DFT results

Compound  Space group  Case  Functional  Result
Li4NbO4  I4/m, no. 87  -  r2SCAN  magnetization M 0.00 Bohr magnetons per atom
Sc2Hf5N8  Immm, no. 71  -  r2SCAN  lowest principal plasma energy 5.06 eV; plasma frequency anisotropy ω_p,mid/ω_p,max along the principal axes 1; α_sol (flat surface) 51 %; visible light transmittance of a film 10 nm thick 85 %; −Re(ε)/Im(ε) at a wavelength of 633 nm 0.00; optical reflectivity at a wavelength of 633 nm 15 %
NaYSnTe3  C2/m, no. 12  temperature: 600, bands: hse06, carriers: holes, doping: 19  AMSET without the carriers' screening of phonons (r2SCAN's bands fitted to HSE06's, with spin-orbit coupling)  AMSET-calculated hole mobility μ_h at 600 K 84 cm²/Vs; hole drift mobility along the second-best axis at T = 600 K from AMSET 65 cm²/Vs; polar optical phonon (POP) fraction of intrinsic hole scattering at 600 K 96 %; Fröhlich scattering rate for holes in the pristine material at 600 K 145.9 per ps; μ_h (p = 10¹⁹ cm⁻³, 600 K, AMSET) 76 cm²/Vs; hole conductivity σ_p from AMSET (10¹⁹ holes/cm³, 600 K) 122 S/cm
Mg2ZnSbAs  P3m1, no. 156  temperature: 300  Boltzmann equation in PET-MAD, on a structure that the potential relaxed and DFT didn't  coherence fraction κ_C/κ_L at 300 K (MLIP, BTE) 12.89 %; τ_4ph⁻¹/τ_tot⁻¹ for heat-carrying phonons at T = 300 K (machine-learned potential, Boltzmann equation) 10.6 %; cutoff MFP giving half of the total lattice thermal conductivity at 300 K by the BTE with a machine-learned force field 6.7 nm; κ_ph(300 K) along a from Boltzmann transport with a machine-learned force field 1.35 W/m·K; bb component of the lattice thermal conductivity tensor at 300 K (BTE with MLIP force constants) 1.35 W/m·K; lattice thermal conductivity κ_L in the c direction at 300 K from the phonon BTE with a machine learning interatomic potential 1.00 W/m·K
In2Ti9N8  R-3m, no. 166  -  PBEsol  formation energy per atom -1.63 eV per atom
RaPo  Fm-3m, no. 225  temperature: 600, carriers: electrons, doping: 19  strained cells' stresses (r2SCAN+rVV10)  P-wave modulus M as provided to AMSET 48 GPa
NaAgSb2  Pna21  temperature: 300  r2SCAN  lattice thermal conductivity κ_L in the c direction at 300 K from the phonon BTE with the r2SCAN functional 1.10 W/m·K
LuS2  P-1  -  r2SCAN  G-modulus 32.2 GPa; E 80.9 GPa
AlB2-type HfB2  P6/mmm  spin-orbit: if heavy  the Boltzmann equation for a metal (r2SCAN, scaled by Ziman's formula, with PBEsol's spin-orbit correction)  resistivity due to phonon scattering at 77 K, calculated with Ziman's formula 0.46 μΩ cm
Mg3(SO4)2(OH)2  P43212, no. 96  -  r2SCAN  bulk modulus B_0 86 GPa
InMo3Te3  P63/m, no. 176  -  r2SCAN  bulk modulus B_0 37 GPa
CaBiSbO6  P312  -  HSE06  computed electronic band gap 3.23 eV